First-principles data

B3LYP-D4/C-PCM with no outer waters predicts that aqueous [ZnI2(H2O)2] (tetrahedral, singlet) has a zinc–iodine bond length of 2.580 angstrom and a distance between zinc and the coordinated water oxygen of 2.088 angstrom.